DFT (r2SCAN) predicts that a near-interface V_Ga at Al2SiO5/GaN(0001) (6.1 Å into GaN from interface 1, Ga-face GaN (0001) / Al2SiO5, 4-fold N coordination) (remark: one site in one model; one charge is only metastable; the defect moves or rebonds away from this site; not converged with the cell's size; an unsure charge correction; the same calculation in HSE06 missed its lab check) has a (+4/+3) charge transition level above the VBM of GaN of -0.27 eV.